Simulation summary

At the scalar-relativistic PBE0 level, a pair of neutral Li and Os atoms in vacuum (lowest-energy electronic solution found, head-on encounter, energy as ECM) (remark: not checked against measurements; lacks spin-orbit coupling, which matters here) shows an apsis of the collision at 1 eV of 1.614 Å, an apsis of the collision at 3 eV of 1.464 Å, an apsis of the collision at 10 eV of 1.216 Å, an apsis of the collision at 30 eV of 0.979 Å and an apsis of the collision at 100 eV of 0.738 Å.
At the r2SCAN meta-GGA level, Ge_Si in cubic cobalt monosilicide (space group P213) shows a relaxation volume in a 216-site supercell of 2.9 Å³, a minimum interatomic distance between the defect atom and Co of 2.33 Å and a QTAIM charge of the Ge defect atom of 0.18 e.
According to HSE06//r2SCAN+rVV10, the reaction H(g) → H(surface) on initially bare Si(111), with adatoms and rest atoms (2×2), after adsorbing 10.4 H per nm² (1.53 nm² cell) (remark: r2SCAN+rVV10 missed its lab check on metals; a rebuilt layer, which a real surface needn't reach) has a mean energy of reaction for building up this coverage from zero of -3.08 eV.
At the r2SCAN-D4//ωB97X-D3(BJ) level, the gas-phase dissociative electron attachment e⁻ + SnMe(NMe2)2 → SnMe(NMe2)⁻ + NMe2 (remark: not checked against measurements) shows a 0 K thermochemical limit for the reaction of 0.48 eV.
At the ωB97M-V//ωB97X-D3(BJ) level, the gas-phase dissociation InH(NEtMe)⁻ → In(NEtMe) + H⁻ (remark: not checked against measurements) shows a dissociation energy D_0 of 1.99 eV.
According to B2GP-PLYP-D3(BJ)//ωB97X-D3(BJ), the gas-phase ion-pair formation e⁻ + AsMe2 → AsMe⁺ + CH3⁻ + e⁻ (remark: not checked against measurements) has a 0 K thermochemical limit for the reaction of 11.07 eV.
At the r2SCAN+rVV10 level, MoCl5 adsorbed on a full inhibitor layer of (dimethylamino)trimethylsilane (bound by SiMe3(NMe2) + H* → SiC3H9* + C2H7N; 3.4 per nm²), less one molecule per cell, on amorphous TiO2 with 4.1 OH/nm² (surface cell area 1.46 nm²) (remark: not checked against measurements; one patch of a glass that a learned potential made) shows an energy change on adsorption of the intact molecule (negative if bound) of -0.94 eV.
According to r2SCAN+rVV10, acetone adsorbed on Ru(0001), with a full layer of H in fcc hollows (associative (non-dissociative) adsorption at 0.99 nm⁻²) (remark: not checked against measurements; at best metastable, as a reacted form is lower in r2SCAN+rVV10) has an adsorption energy (negative if bound) of -0.41 eV.
At the rev-vdW-DF2 level, the reaction Ir(MeCp)(chd)* → Ir(cyclo[C(CH2)CHCHCHCH])(chd)* + H* on Ir(111) precovered with 5.0 O per nm² (1.61 nm² cell, chd: 1,3-cyclohexadiene) shows a length of the breaking C-H bond in the transition state of 1.48 Å, a ν‡ (magnitude of the imaginary frequency, fixed slab) of 837 1/cm, a transition-state net Bader charge of the adsorbate of 0.40 e and a ΔZPE‡ (forward) of -0.10 eV.
According to HISS, O at an interstitial site in amorphous In-Ga-Zn oxide (In:Ga:Zn = 3:2:1 at. ratio) (site hosting a peroxide anion at net defect charge 0, cation–O distances 1.86 Å (Ga) and 2.18 Å (In) for one atom, 2.16 Å (Ga) and 2.17 Å (In) for the other) (remark: a learned potential made the glass; not checked against measurements, and a related check on crystals missed; one site in one model) has a (0/2-) CTL below the CBM of 1.02 eV and a (0/2-) CTL above the VBM of 2.30 eV.
According to B2GP-PLYP-D3(BJ)//ωB97X-D3(BJ), gaseous TaO (name: tantalum monoxide) (remark: not checked against measurements; includes a large, rough spin-orbit shift; spin-contaminated) has an EA_v of 0.60 eV, an adiabatic electron affinity EA_ad of 0.66 eV and an anion vertical detachment energy of 0.70 eV.
According to r2SCAN+rVV10, a cluster of 2 Co atoms on a WS2 monolayer (most stable three-dimensional or standing geometry) has a smallest Co-Co separation within the cluster of 2.19 Å, a shortest interatomic distance to S in the surface of 2.20 Å, a Q_Bader of the cluster of 0.38 e, a net spin magnetisation of the cluster by Hirshfeld partitioning of 4.0 μ_B and an adhesion energy relative to the free cluster frozen in its supported geometry (positive = bound) of 2.19 eV.
At the HSE06 on r2SCAN geometries level, a Zn atom (bonded to 4 O; 3.88 Å from the defect) at interstitial H (charge +1; as a hydroxyl; nearest metals Zn at 2.4 Å, In at 2.6 Å, In at 2.7 Å, Zn at 2.9 Å and Zn at 3.0 Å) in a-InGaZnO4 (cooling rate 3 K/ps) (remark: such values missed their lab check; a learned potential made the glass) shows a ⁶⁷Zn NQCC (C_Q) of 34.9 MHz.
According to r2SCAN ΔSCF on r2SCAN+rVV10 geometries, a surface Al atom (bonded to 5 O; 1.9 Å below the adsorbate-free surface's top heavy atom) beside intact adsorbed CF2 on amorphous Al2O3 with 7.2 OH groups/nm² (at a coverage of 0.90/nm²) (remark: its lab check passed, but had no case like this; one small patch, and a learned potential made the glass; the surface is metastable, as it has a lower form; its calibration, in a metal, may not carry over; at best metastable, as a reacted form is lower; a bond of the surface opens) has an Al 2p3/2 BE (vs. E_vac of the adsorbate-free surface, one-point calibration to experiment) of 79.70 eV.
At the ωB97X-D3(BJ) level, the reactant complex of the gas-phase reaction Si(CH3)2(N(CH3)2)2 + HOSiH2OSiH2OH → Si(CH3)2(N(CH3)2)(OSiH2OSiH2OH) + HN(CH3)2 (singlet; second reactant: a molecular model of a pair of neighbouring silanols; surface modeled: silica) shows a ΔS with respect to the free reactants at 298 K and 1 bar of -215.0 J/(mol K) and a Hirshfeld fragment charge (first reactant) of 0.24 e.
At the CCSD(T)//ωB97X-D3(BJ) level, dissociative electron ionisation of an isolated OsO2Cl molecule into OsOCl⁺, atomic oxygen and 2 outgoing electrons (remark: not checked against measurements; some of this molecule's thresholds have a large triples correction; a ground state's spin is unsure) shows a 0 K thermochemical limit for the reaction of 15.33 eV.
According to harmonic transition-state theory on rev-vdW-DF2, H loss from CH3CH2CH2* to give CH3CHCH2* and H* on the Si-terminated (10-11) facet of hexagonal-phase MoSi2 (remark: this method missed its lab check on barriers; the surface itself rearranges; the barrier may be too low, as DFT didn't follow the whole path) has a lg(k_fwd/s⁻¹) at 200 °C of 0.5, a lg(k_fwd/s⁻¹) at 300 °C of 2.6, a lg(k_fwd/s⁻¹) at 400 °C of 4.0 and a log10 of the site-normalized backward rate constant in s⁻¹ at unit coverages, 300 °C of 0.7.
At the HSE06//r2SCAN+rVV10 level, the reaction 1/2 H2(g) → H(surface) on AlN (10-10) surface, bare before adsorption, with 4.3 × 10¹⁴ H atoms/cm² adsorbed (0.93 nm² supercell) (remark: not checked against measurements) shows a mean energy of reaction for building up this coverage from zero of -0.94 eV and an average reaction energy from 2.2 per nm² to this coverage of -1.04 eV.
At the HSE06+rVV10 on r2SCAN+rVV10 geometries level, one ruthenium atom on an unsupported 1T-phase SnS2 monolayer with one sulfur vacancy on the upper side (remark: not checked against measurements) shows a barrier to cross the sheet from its most stable binding site of 2.96 eV.
At the r2SCAN+rVV10 level, SiMe4 adsorbed on β-Si3N4(0001) with 6.0 OH and 6.0 NH per nm² (associative (non-dissociative) adsorption at 0.67 nm⁻²) (remark: the surface is metastable, as it has a lower form) shows a closest-contact distance between adsorbate H and surface O atoms not bonded to each other of 2.56 Å.
At the rev-vdW-DF2//r2SCAN+rVV10 level, the reaction Zn (adatom) + Ga (top layer) → Zn (top layer) + Ga (adatom) (an adatom's exchange into the top layer) on clean (110) face of GaSb (1.58 nm² supercell) (remark: not checked against measurements) shows a reaction barrier of 0.80 eV and an activation energy of the reverse reaction of 0.68 eV.
According to rev-vdW-DF2//r2SCAN+rVV10, the reaction SiH3(g) + H* → SiH4(g) (abstraction by a radical) at a surface Ge atom on H-covered Ge(110) (1.36 nm² cell) (remark: not checked against measurements; the surface has already gained unpaired spins) has an adsorption energy before reaction, E(adsorbed) − E(separated) of -0.25 eV.
According to harmonic transition-state theory on RPBE//rev-vdW-DF2, the step in which adsorbed Al(C2H5)3Cl and adsorbed TiCl3 react to give adsorbed Al(C2H5)2Cl and adsorbed Ti(C2H5)Cl3 on Al-terminated Al3Ti(110) has a log10 k_fwd (s⁻¹ per site, unit coverages) at 200 °C of 3.3, a log10 k_fwd (s⁻¹ per site, unit coverages) at 300 °C of 4.7, a log10 k_fwd (s⁻¹ per site, unit coverages) at 400 °C of 5.8 and a log10 of the site-normalized backward rate constant in s⁻¹ at unit coverages, 300 °C of 4.0.
According to PBEsol on HSE06 geometries, the As_N–Vac_Ga pair in gallium mononitride (spin-1/2 center with charge -2, near-Cs symmetry) has a total net spin on arsenic atoms of 0.29 electrons, a total net spin on gallium atoms of 0.18 electrons and a total net spin on nitrogen atoms of 0.54 electrons.